Simulation summary

According to r2SCAN, NbW3Be8 [P3m1] has a ratio of absorption cross-section to particle volume for a small sphere suspended in water at wavelengths of 400 to 700 nm of 11 μm²/μm³ and a ratio of absorption cross-section to particle volume for a small sphere suspended in water at wavelengths of 700 to 1350 nm of 3.7 μm²/μm³.
According to r2SCAN, BaYIn2 [P4/mmm] has a ratio of absorption cross-section to particle volume for a small sphere suspended in water at wavelengths of 400 to 700 nm of 21 μm²/μm³ and a ratio of absorption cross-section to particle volume for a small sphere suspended in water at wavelengths of 700 to 1350 nm of 5.7 μm²/μm³.